When an Ag-for-Cd substitution in CdGaSbSe [R3m] (14.3% Ag-doped) is calculated with DFT (r2SCAN), the lattice constant a is 4.292 Å, the c-axis lattice parameter is 21.50 Å, the mean dopant-site bond length (CN = 4) is 2.670 Å and the volumetric strain based on volume per atom is -0.919 %.
We ran DFT (r2SCAN) on a P-for-As substitution in CuGeAsS [R3m] (25% P-doped) and found that its lattice constant a is 3.820 Å, its c-axis lattice parameter is 18.72 Å, its mean dopant-site bond length (CN = 4) is 2.358 Å and its volumetric strain based on volume per atom is -1.704 %.
We ran DFT (r2SCAN) on beta-barium orthotitanate and found that its lattice constant a is 6.149 Å, its unit cell dimension b is 7.682 Å, its c-axis lattice parameter is 11.87 Å and its lattice parameter β (conventional cell) is 117.4 deg.
When V substituting for Te in Li2MnTeO6 [R3] (1 in 4) is calculated with DFT (r2SCAN), the lattice constant a is 4.961 Å, the c-axis lattice parameter is 13.09 Å, the mean dopant-site bond length (CN = 6) is 1.906 Å and the volumetric strain based on volume per atom is -0.749 %.